DFT results

HSE06 run on In2TeS2 (Cc), wavelength: 248 finished: HSE06 refractive index at 248 nm = 2.82, birefringence Δn (λ = 248 nm, HSE06 bands) = 0.398